{"formula": "dried a-SiO2 with strained, exposed Si sites and 1.4 free OH/nm²", "case": "reaction O-H* + PH3 → O-PH2* + H2, 1.45 nm² supercell", "xc": "r2SCAN+rVV10", "remark": "one patch of a glass that a learned potential made; other bonds change too; the slab has a lower form", "P-O distance of the bond formed in the reaction, in the product geometry [Å]": 1.66}